DFT results

compound	functional	interfacial energy σ [J m⁻²]
Ni3Si/Si (001) Schottky contact, with interfacial Se	r2SCAN meta-GGA	0.80